First-principles data

crystal, space group, system, functional, remark, E_f [eV]
NaLiNb2O6, R3, "neutral O vacancy (4-fold site), 40-atom cell, from the pure elements", SCAN, doubtful: it includes the strain energy of another functional's geometry, 6.09
hexagonal Ta2N, #162, "neutral N vacancy (site 1 of 2), Ta-rich environment, 27 atoms per supercell", PBEsol, -, 0.36
Cd2SeTe, #156, "neutral Se-on-Te antisite, pure-element reservoirs, 36-atom supercell", PBE+D4, doubtful: it includes the strain energy of another functional's geometry, -0.30
Al4Zr2C5, #166, "neutral C vacancy (next to 3 Al and 3 Zr), pure-element reservoirs, 44-atom supercell", PBEsol, -, 0.83
lautite (CuAsS), #62, "neutral Cu-on-S antisite, pure-element reservoirs, 24-atom supercell", revTPSS, doubtful: it includes the strain energy of another functional's geometry, 2.71
Hf3InN4, #221, "neutral Hf-on-In antisite, pure-element reservoirs, 32-atom supercell", PET-MAD-S 1.6 (machine-learned potential), -, -4.60
SrCaRu2O6, Amm2, "neutral O vacancy (site 4 of 4), 30-atom cell, from the pure elements", MACE-MPA-0 (machine-learned potential), -, 3.64
Mg2GeSiO6, #146, "neutral Mg-on-Ge antisite, pure-element reservoirs, 40-atom supercell", MACE-MPA-0+D3(BJ) (machine-learned potential), -, 1.47